Computed values

crystal	symmetry	case	functional	result
Sc₂TlC	P6₃/mmc, no. 194	-	r2SCAN meta-GGA	cell volume per atom 18.6 Å³ per atom
HfTa₂N₄	Cmcm, no. 63	neutral vacancy on the N sublattice (V(N))	r2SCAN meta-GGA	net moment change per monovacancy (ΔM_vac) 0.00 μ_B
Tl24Mg3CdCl32	Pm-3m	-	HSEsol	formation energy -1.18 eV/atom
Ag15CuAl16Se8S24	P1	(112) surface	r2SCAN meta-GGA	surface energy γ 0.52 J/m²